Computed values

MACE-MPA-0 (machine-learned potential) predicts that MnRh2Al3 (space group P4/mmm) has a lowest optical phonon frequency at Γ (imaginary shown as negative) of 100.4 cm-1.